PBEsol run on Sr2ScRuO6 (No. 12), neutral oxygen monovacancy (V_O) (5-fold site), 30-atom host supercell (remark: not the ground state) finished: electronic DOS in a window of about ±0.4 eV centered on the Fermi energy = 0.260 states/eV per atom, spin polarization near the Fermi level = -41.53 %, net spin magnetic moment per cell = 8.999 Bohr magnetons, highest spin magnetic moment among all atomic sites = 1.831 Bohr magnetons
vdW-DF3-opt2 run on Ag9Zn2Al (No. 123), neutral silver monovacancy (V_Ag) (site 1 of 4), 24-atom host supercell (remark: doubtful) finished: electronic DOS in a window of about ±0.4 eV centered on the Fermi energy = 0.276 states/eV per atom
r2SCAN+rVV10 run on Ti5V3Al2N6 (No. 156), manganese-on-vanadium substitution (Mn_V) (site 1 of 3), 16.7% Mn substitution (remark: doubtful: the cells may be in different spin or electronic states, so their differences needn't come from the stated change) finished: electronic DOS in a window of about ±0.4 eV centered on the Fermi energy = 0.458 states/eV per atom
r2SCAN+SOC run on phi-AgIn2 (No. 140), aluminum-on-indium substitution (Al_In), 25% Al substitution finished: electronic DOS in a window of about ±0.4 eV centered on the Fermi energy = 0.357 states/eV per atom